DFT results

Calculations on MoCl5 adsorbed on a full inhibitor layer of (dimethylamino)trimethylsilane (bound by SiMe3(NMe2) → SiC5H14N* + ½ H2; 1.9 per nm²) on clean Ru(0001) surface (in-plane cell area 1.57 nm²) with rev-vdW-DF2//r²SCAN+rVV10 (remark: not checked against measurements; the inhibitors move aside, over an unknown barrier) yield an adsorption energy of the intact molecule, negative when bound of -4.51 eV.
With LDA, we obtain for a single layer of NbOI<sub>2</sub>-type NbOI<sub>2</sub> (at +2% strain along the metal-oxygen chain axis with the other axis held, relaxed from a polar start) (remark: not checked against measurements) a 2D stress along the metal-oxygen chain axis (positive if tensile) of 2.61 N/m and a 2D stress along the halogen-bridged axis (positive if tensile) of 0.11 N/m.
Calculations on the gas-phase reaction SiMe3(NHSiMe3) + HF → SiMe3F + SiMe3(NH2) with CCSD(T)//PBE0-D3(BJ) (remark: not checked against measurements; the barrier from the reactants' complex may be much higher) yield a one-step barrier height in enthalpy at 298 K with respect to the free reactants of 53.6 kJ mol⁻¹.
With ωB97M-V//ωB97X-D3(BJ), we obtain for the gas-phase bond fission of AgCl(NH<sub>3</sub>) yielding Ag(NH<sub>3</sub>) + Cl (remark: not checked against measurements) a BDE(0 K) of 4.28 eV.